First-principles data

We ran DD-PBE0 on HSE06 geometries on the Ca(Ga)-Zn(Ga) complex in hexagonal gallium nitride (charge state -1, total spin 1/2, point group approx. Cs) and found that its total spin-up minus spin-down population of the Ca atoms is 0.04 electrons, its total spin-up minus spin-down population of the Ga atoms is -0.01 electrons, its total spin-up minus spin-down population of the N atoms is 0.96 electrons and its total spin-up minus spin-down population of the Zn atoms is 0.02 electrons. When Ca on Ga's site next to Li on Ga's site in beta-Ga2O3 [C2/m] (charge -2, spin 1/2, on the Ga site with 4 O at a mean 1.84 Å and the Ga site with 6 O at a mean 2.00 Å, about C1 symmetry) is calculated with DD-PBE0 on HSE06 geometries, the total spin-up minus spin-down population of the Ca atoms is 0.00 electrons, the total spin-up minus spin-down population of the Ga atoms is -0.01 electrons, the total spin-up minus spin-down population of the Li atoms is 0.00 electrons and the total spin-up minus spin-down population of the O atoms is 1.01 electrons.